Simulation summary

interstitial H near the interface of Al2O3 on cation-terminated In0.5Ga0.5As(001), 5.1 Å into the amorphous Al2O3 from interface 1, the upper cation-terminated (001) face of In0.5Ga0.5As against Al2O3, bonded to 1 O at charge +1, bonded to 2 Al at charge -1 by r2SCAN (remark: one site in one model; shallow levels aren't counted; includes a wider rearrangement of the stack) => stable charge across the gap of In0.5Ga0.5As 1 e